DFT results

compound & symmetry & functional & remark & energy difference ΔE with respect to the P$\bar{1}$ phase [meV per atom] \\
\hline
IrCu & Pm$\bar{3}$m & revTPSS & doubtful: it includes the strain energy of another functional's geometry & -201.6 \\